Br-Si(100)(2×1) with one Si-Br bond on each dimer atom, one impact of a neutral 5 eV Cl atom, vertical incidence, aimed 0.1 Å from the highest Si, line passing 0.77 Å from an Br at z = +2.1 Å and 0.10 Å from an Si at z = 0 (z up from the top), slab 0 K, depth below the host's top atom, negative above by r2SCAN molecular dynamics (remark: one trajectory, not a mean) -> change in potential energy ΔU at t = 78.4 fs 0.30 eV, change in potential energy ΔU at t = 98.9 fs 0.55 eV, change in potential energy ΔU at t = 119.8 fs 0.90 eV, change in potential energy ΔU at t = 140.8 fs 1.41 eV, change in potential energy ΔU at t = 182.8 fs 2.51 eV, change in potential energy ΔU at t = 203.8 fs 2.66 eV
amorphous SiO2 with 1.4 free OH per nm², one impact of a neutral 25 eV Kr atom, incident along the normal, aimed at a point 0.1 Å from the highest Si atom, on a line that passes 1.28 Å from O at the top and 1.96 Å from H 0.1 Å above the top, slab at 0 K, depths below the host's highest atom, negative above it by r2SCAN molecular dynamics (remark: the total energy wasn't well conserved; one trajectory, not a mean; a learned potential made the glass) -> change in potential energy ΔU at t = 1.3 fs -0.02 eV, change in potential energy ΔU at t = 10.3 fs 0.16 eV, change in potential energy ΔU at t = 19.3 fs 1.53 eV, change in potential energy ΔU at t = 28.3 fs 4.76 eV, change in potential energy ΔU at t = 40.3 fs 10.77 eV, change in potential energy ΔU at t = 80.8 fs 13.01 eV
hydroxylated α-Al2O3(0001), with 15.3 bridging OH per nm², then modified (OH replaced by Cl: 15.3 per nm²), recoil ejection of Al2Cl5 from the surface, kick along the outward normal to the group Al2Cl5 as a whole, which has 2 Al-Cl bonds to the surface and whose Al lies 1.71 Å below the highest atom, 1.37 nm² cell at 0 K, one trajectory after a recoil of 3.395 eV by r2SCAN molecular dynamics -> change in potential energy ΔU at t = 266.04 fs 0.70 eV, change in potential energy ΔU at t = 317.03 fs 0.89 eV, change in potential energy ΔU at t = 368.03 fs 1.13 eV, change in potential energy ΔU at t = 425.03 fs 1.39 eV, change in potential energy ΔU at t = 497.03 fs 1.61 eV, change in potential energy ΔU at t = 617.02 fs 1.64 eV
fluorinated monoclinic HfO2(001), with 7.6 bridging F per nm², then modified (O replaced by 2 F: 0.9 per nm²), recoil ejection of HfF from the surface, kick along the outward normal to the group HfF as a whole with ligands that it shared with its neighbours, which has 5 Hf-O, 1 Hf-F and 1 F-Hf bonds to the surface and whose Hf lies 2.23 Å below the highest atom, 1.06 nm² cell at 0 K, one trajectory after a recoil of 27.05 eV by r2SCAN molecular dynamics -> change in potential energy ΔU at t = 10.11 fs 2.25 eV, change in potential energy ΔU at t = 21.42 fs 4.66 eV, change in potential energy ΔU at t = 33.62 fs 6.39 eV, change in potential energy ΔU at t = 45.36 fs 7.88 eV, change in potential energy ΔU at t = 58.73 fs 8.99 eV, change in potential energy ΔU at t = 72.89 fs 9.93 eV